Simulation summary

With PBE0, we obtain for Ca on Hf's site next to interstitial Cu in monoclinic HfO2 (P21/c) a (2+/1+) double donor level above the valence band of 0.69 eV, a (1+/0) donor level above the valence band of 1.46 eV, a (0/1-) acceptor level above the valence band of 3.42 eV and a (1-/3-) transition level above the valence band of 5.58 eV.